DFT results

Ru segregated to the coincidence interface between Cu(001) and TiN(001) (substitutional solute on the Cu sublattice at 0.9 Å from the interfacial plane, 0.83 nm² per solute, 13:9 supercell matching, rotation 33.7°, in-plane strain in TiN of 1.5% and 1.5%) was studied in r²SCAN (remark: not checked against measurements; an idealized interface, with no sites tried inside the TiN), where its segregation energy from a substitutional site in bulk Cu (negative if bound) equals -0.98 eV. A silicon-on-carbon antisite (SiC) in 4H-SiC (4H polytype, charge +1, spin 1/2, on the quasi-cubic site of C, about C1 symmetry, nucleus: Si with 3 C at 1.87 to 1.88 Å and 1 Si at 2.16 Å, 2.16 Å from the atom with the most spin) was studied in HSE06 (remark: the isotropic part lacks core polarization), where its principal ²⁹Si hyperfine value (smallest in size) equals 9.91 MHz, its principal ²⁹Si hyperfine value (middle in size) equals 10.3 MHz and its principal ²⁹Si hyperfine value (largest in size) equals 11.6 MHz. A germanium–vacancy defect pair (GeSi–VN) in β-Si3N4 [P63/m] (3-fold Si-coordinated N site, mean distance 1.73 Å, total magnetic moment 0 μB for q = +3 and 1 μB for q = +2) was studied in DD-r²SCAN (remark: one charge is never the lowest (negative U); one vibration describes it poorly; such values missed their lab check), where its Huang Rhys factor (charge +3, from the geometry of charge +2) equals 83, its effective phonon energy (charge +3, along the +3/+2 configuration coordinate) equals 18 meV, its Huang Rhys factor (charge +2, from the geometry of charge +3) equals 81, its effective phonon energy (charge +2, along the +3/+2 configuration coordinate) equals 26 meV and its emission width at 0 K (electron capture at charge +3) equals 0.53 eV. Within DD-PBE0 on HSE06 geometries, Os on Ga's site in InGaZnO4 [P2/m] (Ga and Zn ordered in rows, charge +2, spin 1/2, about Cs symmetry, nucleus: In with 6 O at 2.13 to 2.26 Å, 3.68 Å from the atom with the most spin, mean of 2 alike) is found to have a net spin on the atom (in its Voronoi cell) of 0.003 electrons. A strontium vacancy defect (VSr) in tetragonal TiSrO3 (charge -1, spin 1/2, about C1 symmetry, nucleus: O with 2 Ti at 1.89 to 2.06 Å and 2 Sr at 2.64 to 2.74 Å, 2.71 Å from the atom with the most spin, mean of 2 alike) was studied in PBEsol on HSE06 geometries (remark: this charge is never the stable one; some of the distortion may be the host's own), where its isotropic ¹⁷O hyperfine coupling a equals -3.87 MHz, its axial ¹⁷O hyperfine coupling b (A∥ = a + 2b) equals -9.32 MHz, its quadrupole coupling eQVzz/h of ¹⁷O equals -1.05 MHz and its net spin on the atom (in its Voronoi cell) equals 0.060 electrons. Within transition-state theory on rev-vdW-DF2//r²SCAN+rVV10, the ligand transfer F* + HBr → Br* + HF, which hands Br to a top Al atom (originally bonded to 3 O and 3 F) on fluorinated α-Al2O3 (0001) surface with an F coverage of 15.3 nm⁻² (periodic surface cell, 1.37 nm² in area) (remark: r2SCAN+rVV10 missed its lab check on barriers; a lower path may exist) is found to have a log10 of the rate of crossing the barrier in s⁻¹ (from the gas at 1 Torr, per free site, 150 °C) of -37.5, a log10 of the rate of crossing the barrier in s⁻¹ (from the gas at 1 Torr, per free site, 250 °C) of -29.7, a log10 of the rate of crossing the barrier in s⁻¹ (from the gas at 1 Torr, per free site, 350 °C) of -24.5 and a log10 of the rate constant of crossing the barrier in s⁻¹ (from the adsorbed state, 150 °C) of -29.8. Zn single atom on a free-standing 1H-WS2 monolayer with a single O-for-S substitution in the top S layer (in its adsorbed configuration, reached from the upper face) was studied in r²SCAN+rVV10, where its Bader charge of Zn equals 0.15 e, its Hirshfeld moment of Zn equals 0.00 μB, its net spin moment equals 0 μB and its shortest Zn-O distance equals 2.49 Å. Within r²SCAN + Boltzmann transport, L12 ScGa3 [Pm-3m] (remark: this method missed its lab check) is found to have an electron mean free path at 295 K, as ρλ over the phonon-limited resistivity of 7.36 nm and a current-weighted electron mean free path at 295 K of 8.30 nm.